Calculated properties

formula	space group	system	functional	remark	result
a-InGaZnO₄ model prepared by cooling at 270 K/ps	-	O atom (bonded to 2 In, 1 Ga and 1 Zn; 3.15 Å from the defect) at an O vacancy holding two H (charge +2; as one H on metal and a hydroxyl; the missing O was bonded to 2 In and 1 Ga; nearest metals Ga at 1.8 Å, In at 2.4 Å, Zn at 2.9 Å, In at 3.0 Å and In at 3.7 Å)	HSE06 on r2SCAN geometries	such values missed their lab check; a learned potential made the glass; the sign means little, as η is near 1	quadrupole coupling C_Q of ¹⁷O 2.07 MHz
alpha-quartz silica	#154	Cr_Si center, charge 0, spin 1, about C2 symmetry, nucleus: Si with 4 O at 1.61 to 1.62 Å, 3.13 Å from the atom with the most spin, mean of 2 alike, the higher in isotropic coupling's size of 2 such	PBEsol on HSE06 geometries	the isotropic part lacks core polarization	isotropic ²⁹Si hyperfine coupling a -7.51 MHz; axial ²⁹Si hyperfine coupling b (A∥ = a + 2b) -0.85 MHz